ordered MnTe$_{0.5}$Se$_{1.5}$ (space group P$\bar{3}$m1, #164) was studied in r2SCAN+rVV10, where its heat of formation equals -0.6 eV atom⁻¹.
Within r2SCAN meta-GGA, La$_{12}$SnSi$_6$ (space group Im$\bar{3}$, #204) is found to have a nearest-neighbour spacing d(Si–Si) of 2.34 Å, a first-neighbor distance r(La–Si) of 2.99 Å and a first-neighbor distance r(La–Sn) of 3.72 Å.
BaCdS$_2$ (space group Pnma, #62) was studied in r2SCAN+rVV10, where its average Bader volume of Ba equals 26.3 Å³, its average Bader volume of Cd equals 19.3 Å³ and its average Bader volume of S equals 29.8 Å³.
Within r2SCAN meta-GGA, MnPaO5 (space group C2/c) is found to have an electric field gradient V$_{zz}$ at Mn of -2.92 ×10²¹ V/m², a η$_Q$(Mn) of 0.99, an absolute value of eQV_zz/h at the manganese nucleus of 23.3 MHz and a frequency of the uppermost Mn NQR line of 6.18 MHz.
NaCuCdS2 (space group P3m1) was studied in r2SCAN meta-GGA, where its average net Bader charge per Na atom equals 0.86 e, its average net Bader charge per Cu atom equals 0.39 e, its average net Bader charge per Cd atom equals 0.90 e and its average net Bader charge per S atom equals -1.08 e.
Zr$_3$In$_3$Al$_2$ (space group P$\bar{6}$2m, #189) was studied in r2SCAN meta-GGA, where its electric field gradient V$_{zz}$ at Zr equals -11.5 ×10²¹ V/m², its η$_Q$(Zr) equals 0.30, its absolute value of eQV_zz/h at the zirconium nucleus equals 49.0 MHz, its frequency of the uppermost Zr NQR line equals 14.4 MHz, its electric field gradient V$_{zz}$ at In equals -8.11 ×10²¹ V/m² and its η$_Q$(In) equals 0.12.
Within r2SCAN meta-GGA, LaPtAl$_6$ (space group P4/mmm, #123) is found to have a bulk elastic modulus of 96 GPa.
Within r2SCAN meta-GGA, Nb$_2$GaSb$_3$ (space group P$\bar{4}$m2, #115) is found to have an absorptive part of the interband relative permittivity at 3 eV of 24 and an absorptive part of the interband relative permittivity at 5 eV of 18.
Within r2SCAN+rVV10, NdSmBr$_5$ (space group P2$_1$/m, #11) is found to have a m$_e$*[010] of 0.89 m0, an electron effective mass m$_e$* at 17° from a of 3.5 m0 and an electron mass 17° off the ab-plane normal of 4.9 m0.
La$_6$Sb$_4$O$_{12}$Te$_3$ (space group Fd$\bar{3}$m, #227) was studied in r2SCAN meta-GGA, where its heat of formation equals -2.6 eV atom⁻¹.
Within r2SCAN shifted to the HSE06 gap, NaLi$_2$CuH$_4$ (space group I$\bar{4}$2m, #121) is found to have a direct absorption edge (α = 1 μm⁻¹) of 4.37 eV, a calculated absorption onset relative to the band gap of 1.17 eV, a direct absorption edge (α = 10 μm⁻¹) of 4.52 eV, a 589 nm absorption coefficient due to k-conserving transitions of 0.00 per μm and an ideal solar cell efficiency for a 0.5 μm thick absorber with direct absorption only of 0.0 %.
YMg$_5$Pd$_2$ (space group Immm, #71) was studied in r2SCAN meta-GGA, where its g(E$_F$) equals 0.46 per eV per atom.
Within r2SCAN meta-GGA, Y$_2$MgPt$_4$Zn$_3$ (space group P$\bar{4}$m2, #115) is found to have an intensity reflection coefficient at 450 nm of 42 %, an intensity reflection coefficient at 550 nm of 61 %, an intensity reflection coefficient at 633 nm of 62 % and an intensity reflection coefficient at 650 nm of 61 %.
Within r2SCAN shifted to the HSE06 gap, christelite (Cu$_2$Zn$_3$(SO$_4$)$_2$(OH)$_6$·4H$_2$O) is found to have a direct absorption edge (α = 1 μm⁻¹) of 4.59 eV, a calculated absorption onset relative to the band gap of 0.07 eV, a direct absorption edge (α = 10 μm⁻¹) of 4.75 eV, a 589 nm absorption coefficient due to k-conserving transitions of 0.00 per μm and an ideal solar cell efficiency for a 0.5 μm thick absorber with direct absorption only of 0.0 %.
C$_5$H$_{16}$Cl$_2$MgO$_9$P$_2$ (space group P$\bar{1}$, #2) was studied in r2SCAN + spin-orbit coupling, where its magnitude of the valence-band spin splitting equals 0.00 meV, its coefficient α of the SOC-induced valence-band spin splitting equals 0.00 eV Å, its conduction band spin-splitting energy equals 0.00 meV and its CB spin-splitting coefficient α equals 0.00 eV Å.
CoIrCl$_6$ (space group P1, #1) was studied in r2SCAN+U+rVV10, where its partial DOS of Co 3d states at E$_F$ per eV and Co atom equals 0.091, its partial DOS of Ir 5d states at E$_F$ per eV and Ir atom equals 2.38 and its partial DOS of Cl 3p states at E$_F$ per eV and Cl atom equals 0.37.